Calculated properties

## non-crystalline In-Ga oxide of metal composition In:Ga = 3:1, O atom (neighbours In at 2.05 Å (which has 5 O), In at 2.11 Å (6 O), In at 2.15 Å (6 O)), defect-free, quenched sample 1, 1 eV broadening, energy scale calibrated to ZnO's measured peak
r²SCAN with half a core hole results
remark: not checked against measurements; a learned potential made the glass
O K-edge absorption cross section at the 1st of 3 peaks: 1.49 Mb
O K-edge absorption cross section at the 2nd of 3 peaks: 0.74 Mb
σ_peak (O K-edge XAS, peak 3 of 3): 0.67 Mb

## non-crystalline In-Ga oxide of metal composition In:Ga = 1:1, O atom (neighbours In at 2.12 Å (which has 5 O), In at 2.19 Å (6 O), In at 2.22 Å (6 O), Ga at 2.22 Å (5 O)), defect-free, quenched sample 2, 1 eV broadening, energy scale calibrated to ZnO's measured peak
r²SCAN with a full core hole results
remark: not checked against measurements; a learned potential made the glass
O K-edge absorption cross section at the 1st of 2 peaks: 1.01 Mb
O K-edge absorption cross section at the 2nd of 2 peaks: 0.85 Mb

## a-InGaZnO₄, O atom (neighbours Ga at 1.88 Å (which has 4 O), Ga at 1.97 Å (5 O), Zn at 2.05 Å (4 O), Zn at 2.07 Å (4 O)), defect-free, quenched sample 4, 1 eV broadening, energy scale calibrated to ZnO's measured peak
r²SCAN with half a core hole results
remark: not checked against measurements; a learned potential made the glass
O K-edge absorption cross section at the 1st of 3 peaks: 1.58 Mb
O K-edge absorption cross section at the 2nd of 3 peaks: 0.73 Mb
σ_peak (O K-edge XAS, peak 3 of 3): 0.54 Mb

## amorphous In-Ga-Zn oxide (In:Ga:Zn = 1:3:2), O atom (neighbours Ga at 1.85 Å (which has 4 O), Zn at 1.90 Å (4 O), Ga at 2.09 Å (5 O); 3.48 Å from the defect) at an O vacancy (charge +2; the missing O was bonded to 3 Ga; nearest metals Ga at 1.7 Å, Ga at 1.9 Å, Zn at 3.1 Å, Zn at 3.3 Å and Ga at 3.4 Å), 1 eV broadening, energy scale calibrated to ZnO's measured peak
r²SCAN with a full core hole results
remark: not checked against measurements; a learned potential made the glass; includes a lasting rearrangement of the glass
O K-edge absorption cross section at the 1st of 3 peaks: 1.02 Mb
O K-edge absorption cross section at the 2nd of 3 peaks: 1.03 Mb
σ_peak (O K-edge XAS, peak 3 of 3): 0.41 Mb

## amorphous indium gallium zinc oxide with an atomic ratio of In:Ga:Zn = 5:1:6, O atom (neighbours Zn at 1.88 Å (which has 4 O), Zn at 2.00 Å (5 O), In at 2.13 Å (7 O), Zn at 2.32 Å (5 O)), defect-free, quenched sample 1, 1 eV broadening, energy scale calibrated to ZnO's measured peak
r²SCAN with half a core hole results
remark: not checked against measurements; a learned potential made the glass
O K-edge absorption cross section at the 1st of 2 peaks: 1.05 Mb
O K-edge absorption cross section at the 2nd of 2 peaks: 0.88 Mb

## amorphous indium gallium zinc oxide with an atomic ratio of In:Ga:Zn = 2:1:1, O atom (neighbours Zn at 1.97 Å (which has 4 O), In at 2.13 Å (5 O), In at 2.19 Å (5 O), In at 2.22 Å (5 O)), defect-free, quenched sample 1, 1 eV broadening, energy scale calibrated to ZnO's measured peak
r²SCAN with a full core hole results
remark: not checked against measurements; a learned potential made the glass
O K-edge absorption cross section at the 1st of 2 peaks: 1.16 Mb
O K-edge absorption cross section at the 2nd of 2 peaks: 0.99 Mb

## amorphous In-Ga-Zn oxide (In:Ga:Zn = 1:3:6), O atom (of a hydroxyl; neighbours Zn at 2.03 Å (which has 4 O), Zn at 2.11 Å (5 O), In at 2.28 Å (5 O); H at 1.002 Å; 1.0 Å from the defect) at interstitial H (charge +1; as a hydroxyl; nearest metals Zn at 2.4 Å, Zn at 2.5 Å, Zn at 2.7 Å, Ga at 2.9 Å and In at 2.9 Å), 1 eV broadening, energy scale calibrated to ZnO's measured peak
LAK with a full core hole on r²SCAN geometries results
remark: not checked against measurements; a learned potential made the glass
O K-edge absorption cross section at the 1st of 3 peaks: 1.18 Mb
O K-edge absorption cross section at the 2nd of 3 peaks: 1.56 Mb
σ_peak (O K-edge XAS, peak 3 of 3): 0.38 Mb

## amorphous In-Ga-Zn oxide (In:Ga:Zn = 1:1:4), O atom (neighbours Ga at 1.86 Å (which has 4 O), Zn at 1.94 Å (4 O), In at 2.21 Å (5 O); 2.61 Å from the defect) at an O vacancy (charge +2; the missing O was bonded to 2 In and 2 Zn; nearest metals Zn at 2.4 Å, In at 2.4 Å, In at 2.4 Å, Zn at 2.9 Å and Zn at 3.4 Å), 1 eV broadening, energy scale calibrated to ZnO's measured peak
r²SCAN with a full core hole results
remark: not checked against measurements; a learned potential made the glass
O K-edge absorption cross section at the 1st of 2 peaks: 1.05 Mb
O K-edge absorption cross section at the 2nd of 2 peaks: 0.38 Mb

## amorphous indium gallium zinc oxide with an atomic ratio of In:Ga:Zn = 10:1:1, O atom (neighbours In at 2.06 Å (which has 5 O), In at 2.08 Å (6 O), In at 2.18 Å (5 O)), defect-free, quenched sample 3, 1 eV broadening, energy scale calibrated to ZnO's measured peak
LAK with a full core hole on r²SCAN geometries results
remark: not checked against measurements; a learned potential made the glass
O K-edge absorption cross section at the 1st of 4 peaks: 0.92 Mb
O K-edge absorption cross section at the 2nd of 4 peaks: 0.83 Mb
σ_peak (O K-edge XAS, peak 3 of 4): 0.42 Mb
absolute height of the 4th of 4 oxygen K-edge XAS peaks: 0.41 Mb

## amorphous indium gallium zinc oxide with an atomic ratio of In:Ga:Zn = 1:1:2, O atom (neighbours Zn at 1.93 Å (which has 4 O), Zn at 2.01 Å (4 O), Zn at 2.03 Å (4 O), In at 2.11 Å (5 O)), defect-free, quenched sample 2, 1 eV broadening, energy scale calibrated to ZnO's measured peak
r²SCAN with half a core hole results
remark: not checked against measurements; a learned potential made the glass
O K-edge absorption cross section at the 1st of 3 peaks: 1.16 Mb
O K-edge absorption cross section at the 2nd of 3 peaks: 1.01 Mb
σ_peak (O K-edge XAS, peak 3 of 3): 0.52 Mb

## amorphous In-Ga-Zn oxide (In:Ga:Zn = 3:1:1), O atom (of a hydroxyl; neighbours In at 2.12 Å (which has 7 O), In at 2.18 Å (6 O); H at 0.992 Å; 0.99 Å from the defect) at interstitial H (charge +1; as a hydroxyl; nearest metals In at 2.4 Å, In at 2.8 Å, Zn at 2.8 Å, In at 2.8 Å and In at 2.9 Å), 1 eV broadening, energy scale calibrated to ZnO's measured peak
LAK with a full core hole on r²SCAN geometries results
remark: not checked against measurements; a learned potential made the glass
O K-edge absorption cross section at the 1st of 4 peaks: 0.74 Mb
O K-edge absorption cross section at the 2nd of 4 peaks: 0.79 Mb
σ_peak (O K-edge XAS, peak 3 of 4): 0.98 Mb
absolute height of the 4th of 4 oxygen K-edge XAS peaks: 0.87 Mb

## amorphous indium gallium zinc oxide with an atomic ratio of In:Ga:Zn = 3:1:2, O atom (neighbours Zn at 1.95 Å (which has 4 O), In at 2.03 Å (5 O), In at 2.09 Å (5 O)), defect-free, quenched sample 4, rearranged to a lower form, 1 eV broadening, energy scale calibrated to ZnO's measured peak
LAK with a full core hole on r²SCAN geometries results
remark: not checked against measurements; a learned potential made the glass
O K-edge absorption cross section at the 1st of 4 peaks: 0.87 Mb
O K-edge absorption cross section at the 2nd of 4 peaks: 0.88 Mb
σ_peak (O K-edge XAS, peak 3 of 4): 0.48 Mb
absolute height of the 4th of 4 oxygen K-edge XAS peaks: 0.47 Mb